Q: What does rev-vdW-DF2 give for the reaction Rh(CH3C(O)CHC(CH2)O)(acac)2* → Rh(acac)2* + CH3C(O)CHC(CH2)O* on Rh(111) precovered with 23.5 B per nm² (1.57 nm² cell, acac: acetylacetonate) (remark: the layer has a lower arrangement that the search missed; the surface itself rearranges; counts from the reactant's rearranged layer; the search may have missed a lower arrangement of the layer)?
A: The breaking Rh-O bond distance at the TS is 2.61 angstrom, the modulus of the imaginary harmonic frequency of the transition structure on a rigid slab is 124 cm-1, the net adsorbate charge at the transition state from Bader analysis is -3.09 e and the ZPE correction to Ea,fwd is -0.07 eV.